With ωB97M-V//PBE0-D3(BJ), we obtain for the gas-phase reaction AlH(NMe2)2 → Al(NMe2)2 + H (remark: not checked against measurements) a bond dissociation enthalpy (BDE) at 298 K of 375.5 kJ/mol, a Gibbs free energy of reaction at 298 K and 1 bar of 341 kJ/mol, a Gibbs free energy of reaction at 500 K and 1 bar of 316 kJ/mol and a Gibbs free energy of reaction at 700 K and 1 bar of 292 kJ/mol.
Calculations on Cr incorporated on the Al sublattice (CrAl) in corundum (aluminium oxide) (charge 0, spin 3/2, about C3 symmetry, nucleus: O with 3 Al at 1.85 to 1.99 Å and 1 Cr at 1.99 Å, 1.99 Å from the atom with the most spin, mean of 3 alike) with DD-PBE0 on HSE06 geometries yield a ¹⁷O Fermi contact term of 1.56 MHz, an anisotropic ¹⁷O hyperfine coupling constant b (A∥ = a + 2b) of 1.06 MHz, an eQV_zz/h at the ¹⁷O nucleus of 2.47 MHz and a net spin within the atom's Voronoi cell of 0.014 electrons.